Simulation summary

1. As4CdSeTl4 (R3m): MACE-MPA-0+D3(BJ) (machine-learned potential) G_VRH 9.09 GPa, Hill-averaged Young's modulus 25.70 GPa, C11 65.19 GPa, C12 44.15 GPa, C13 39.77 GPa, C33 65.97 GPa
2. TiTa3Al2C2 (titanium tantalum aluminum carbide) (P3m1), boron incorporated on the carbon sublattice (B_C) (next to 6 Ta), 1 in every 8 substituted: PBEsol energy of substitution 0.35 eV